La₂Rh₃Zn (space group R3̄m), Cu_{Zn} center, 1 in 4 | r2SCAN+SOC | substitutional energy: 0.66 eV
Ca₂ScAg₃ (space group P4/mmm) | PET-OMAD-S (machine-learned potential) | Hill-averaged shear modulus GH: 23.61 GPa | VRH-averaged elastic modulus E: 61.30 GPa | elastic stiffness constant C11: 72.37 GPa | elastic stiffness constant C12: 42.58 GPa | elastic stiffness constant C13: 37.01 GPa | elastic stiffness constant C33: 77.69 GPa